Computed values

RuSn2 (I4/mcm), Fe_Ru defect, dopant: Fe, 25% | WC | electronic DOS in a window of about ±0.4 eV centered on the Fermi energy 0.676 states/eV per atom | spin polarization P close to the Fermi level -19.84 % | net spin magnetisation per cell 2.222 μB | maximum site-projected spin moment 2.055 μB
Ba3In2As4 (C2/m) | DFT (PBEsol) | enthalpy of formation -0.83 eV per atom